Computed values

GaS in P-3m1 by r2SCAN+D3(BJ) -> Hill-averaged shear modulus GH 23.74 GPa, Young's modulus E in the Hill approximation 58.92 GPa, single-crystal elastic constant C11 123.1 GPa, single-crystal elastic constant C12 32.73 GPa, single-crystal elastic constant C13 11.05 GPa
TiAl3-type Pd3In by PET-OMat-S (machine-learned potential) -> Hill-averaged shear modulus GH 44.45 GPa, Young's modulus E in the Hill approximation 120.6 GPa, single-crystal elastic constant C11 186.0 GPa, single-crystal elastic constant C12 100.8 GPa, single-crystal elastic constant C13 129.8 GPa, single-crystal elastic constant C33 172.6 GPa
Ta3WB3 in R3m by MACE-MPA-0 (machine-learned potential) -> Hill-averaged shear modulus GH 70.13 GPa, Young's modulus E in the Hill approximation 192.2 GPa, single-crystal elastic constant C11 450.3 GPa, single-crystal elastic constant C12 191.2 GPa, single-crystal elastic constant C13 194.7 GPa, single-crystal elastic constant C33 260.0 GPa
Y2Ni2O7 in Fd-3m by r2SCAN -> Hill-averaged shear modulus GH 116.2 GPa, Young's modulus E in the Hill approximation 293.9 GPa, single-crystal elastic constant C11 343.9 GPa, single-crystal elastic constant C12 139.3 GPa, single-crystal elastic constant C44 126.6 GPa
Hg3Zn2STe4 in R3m by PET-OMAD-S (machine-learned potential) -> Hill-averaged shear modulus GH 13.50 GPa, Young's modulus E in the Hill approximation 36.82 GPa, single-crystal elastic constant C11 60.72 GPa, single-crystal elastic constant C12 34.46 GPa, single-crystal elastic constant C13 33.61 GPa, single-crystal elastic constant C33 85.90 GPa
Sc5In4Ga in P4/mmm by PET-OMAD-S (machine-learned potential) -> Hill-averaged shear modulus GH 37.87 GPa, Young's modulus E in the Hill approximation 96.48 GPa, single-crystal elastic constant C11 110.8 GPa, single-crystal elastic constant C12 36.74 GPa, single-crystal elastic constant C13 62.54 GPa, single-crystal elastic constant C33 96.64 GPa
TiRh5Ni2 in I4/mmm by PET-OMat-S (machine-learned potential) -> Hill-averaged shear modulus GH 111.7 GPa, Young's modulus E in the Hill approximation 285.4 GPa, single-crystal elastic constant C11 317.5 GPa, single-crystal elastic constant C12 160.2 GPa, single-crystal elastic constant C13 166.8 GPa, single-crystal elastic constant C33 300.7 GPa
TaS in P6_3/mmc by PET-OMat-S (machine-learned potential) -> Hill-averaged shear modulus GH 107.6 GPa, Young's modulus E in the Hill approximation 273.3 GPa, single-crystal elastic constant C11 304.5 GPa, single-crystal elastic constant C12 155.3 GPa, single-crystal elastic constant C13 128.1 GPa, single-crystal elastic constant C33 346.4 GPa